How well do first-principles methods describe TlGdSe2 (R-3m)?

### Lattice thermal conductivity at 300 K
| source | value | notes |
|---|---|---|
| r²SCAN+rVV10 | 1.6 W/(m K) | calculated |
| expt. | 1.3 W/(m K) | thermal conductivity, lattice part |

### Lattice constant c
| source | value | notes |
|---|---|---|
| GGA-PBEsol | 22.77 Å | calculated |
| expt. | 23.13 Å | α-NaFeO2 type |

### Lattice constant a
| source | value | notes |
|---|---|---|
| GGA-PBEsol | 4.149 Å | calculated |
| expt. | 4.23 Å | α-NaFeO2 type |